First-principles data

Zn<sub>6</sub>Cu<sub>6</sub>Ca [Immm, no. 71]; DFT (r2SCAN); ħω_p: 5.51 eV; root mean square (RMS) electron velocity on the Fermi surface: 7.39 ×10⁵ m/s; resistivity–mean free path product (ρλ): 12.9 ×10⁻¹⁶ Ω m²; minimum plasma energy ħω_p: 5.19 eV; maximum plasma frequency: 6.04 eV; product of resistivity and electron mean free path along the most favourable axis: 11.3 ×10⁻¹⁶ Ω m²
LaRu2SbN [Cmcm]; DFT (r2SCAN); ⟨V<sub>Bader</sub>⟩(La): 20.6 Å³; ⟨V<sub>Bader</sub>⟩(Ru): 18.5 Å³; ⟨V<sub>Bader</sub>⟩(Sb): 20.7 Å³; ⟨V<sub>Bader</sub>⟩(N): 11.9 Å³
Zn<sub>3</sub>Rh<sub>2</sub>Ca<sub>3</sub> [Pnma, no. 62]; DFT (r2SCAN); g(E<sub>F</sub>): 0.47 per eV per atom
Ga<sub>4</sub>Pt<sub>2</sub>RhBa [R-3m, no. 166]; DFT (r2SCAN); cell volume per atom: 19 A^3/atom
Sc<sub>2</sub>NiB<sub>4</sub>O<sub>10</sub> [P2<sub>1</sub>/c, no. 14]; r2SCAN+U; electron DOS mass m<sub>de</sub>: 6.1 m_e; conduction band effective density of states N<sub>c</sub> at 300 K: 3.8e+20 per cm³; splitting between the lowest CB and the next like-spin CB: 0.00 eV; energy separation to the opposite-spin conduction band minimum: 0.26 eV; m<sub>h</sub>*: 5.3 m_e; m<sub>h</sub>* (DOS): 3.3 m_e
Ag<sub>12</sub>Pd<sub>5</sub>Sr<sub>2</sub> [R-3m, no. 166]; DFT (r2SCAN); cell volume per atom: 19 A^3/atom
TiLa<sub>2</sub>BaN<sub>4</sub> [Cmcm, no. 63]; DFT (r2SCAN); energy above the ground-state hull: 35 meV atom⁻¹; cohesive energy E<sub>c</sub>: 5.71 eV per atom; density: 5.89 g/cm3
Ga<sub>3</sub>InAu<sub>4</sub>Ba<sub>2</sub> [P-4m2, no. 115]; DFT (r2SCAN); g(E<sub>F</sub>): 0.56 per eV per atom
SnSrSe<sub>2</sub> [R-3m, no. 166]; r2SCAN+rVV10 shifted to the HSE06 gap; ordinary refractive index at 589 nm: 3.39; refractive index at 589 nm for light polarized along c: 3.26
CuTaS3 [Pnma]; DFT (r2SCAN); abs(C<sub>Q</sub>) for Ta: 774 MHz; Ta NQR frequency ν<sub>NQR</sub> (highest line): 163 MHz
CuHf<sub>4</sub>C<sub>3</sub> [P6<sub>3</sub>/mmc, no. 194]; DFT (r2SCAN); maximum ρλ over the transport axes: 25.0 ×10⁻¹⁶ Ω m²
Mg6ZrBi [Amm2]; DFT (r2SCAN) (remark: metallic, and in good metals electrons carry most of the heat); Pugh ratio (K/G): 1.92; speed of sound (longitudinal): 4.52 km s⁻¹; transverse sound velocity: 2.51 km s⁻¹; Debye velocity: 2.79 km s⁻¹; Debye temperature: 292 K; minimum lattice thermal conductivity κ<sub>min</sub>: 0.66 W m⁻¹ K⁻¹